First-principles data

[r2SCAN] ZrGe2O6 (Pbcn): density = 6.18 g/cm³, energy above competing phases = 34 meV/atom, cohesive energy = 5.83 eV/atom